Ga2Sc6N (Fm-3m, #225), Cd dopant on a Ga site, 1 in 8
functional: r2SCAN+SOC
ΔE_sub: 0.67 eV

PtRh3Ca2 (R-3m, #166), Mg dopant on a Ca site, 1 in 8
functional: MS0
remark: doubtful: it includes the strain energy of another functional's geometry
ΔE_sub: 0.63 eV

Ti4SrO8 (R-3m, #166), Y dopant on a Sr site, 1 in 4
functional: PBEsol
ΔE_sub: -0.03 eV

SnHf5Sb2 (C2/c, #15), Ge dopant on a Sn site, 1 in 4
functional: MS-PBEl
remark: doubtful: it includes the strain energy of another functional's geometry
ΔE_sub: -0.85 eV

CdP2 (Pna21, #33), Sn dopant on a P site (site 2 of 2), 1 in 16
functional: HSE06
remark: doubtful: it includes the strain energy of another functional's geometry
ΔE_sub: 1.58 eV

Ga7N3As4 (R3, #146), S dopant on a N site, 1 in 6
functional: PBEsol
ΔE_sub: -0.02 eV

KHBr2 (I4/mcm, #140), S dopant on a Br site, 1 in 16
functional: optB86b-vdW
remark: doubtful: it includes the strain energy of another functional's geometry
ΔE_sub: 2.33 eV

Pt3TiTe8 (P-3m1, #164), Rh dopant on a Pt site (site 1 of 2), 1 in 12
functional: r2SCAN+D3(BJ)
ΔE_sub: -0.34 eV

Sc2Ir (Fd-3m), Co substituting for Ir, 1 in 8
functional: r2SCAN
ΔE_sub: 2.10 eV

Al9WNbTi (Cm, #8), Mo dopant on a Nb site, 1 in 5
functional: PBEsol
ΔE_sub: 0.53 eV

RhTi2 (I4/mmm, #139), Lu dopant on a Rh site, 1 in 9
functional: HSE06
ΔE_sub: 4.84 eV

InBi3Se6 (Cmc21, #36), Cd dopant on an In site, 1 in 4
functional: HSE06
ΔE_sub: 1.07 eV

Hf5Ga2Sb (Fmmm), Sn substituting for Sb, 1 in 4
functional: r2SCAN+SOC
remark: doubtful: it includes the strain energy of another functional's geometry
ΔE_sub: 0.57 eV

MgCu2SiSe4 (Pmn21), B substituting for Cu, 1 in 8
functional: mBEEF
remark: doubtful: it includes the strain energy of another functional's geometry
ΔE_sub: 3.49 eV

double perovskite Sr2AlTaO6 (Fm-3m), As substituting for Al, 1 in 4
functional: BEEF-vdW
remark: doubtful: it includes the strain energy of another functional's geometry
ΔE_sub: 6.79 eV

Mo3TaS7Se (P3m1, #156), Br dopant on a S site (site 3 of 7), 1 in 28
functional: HSE06+D3(BJ)
ΔE_sub: -0.21 eV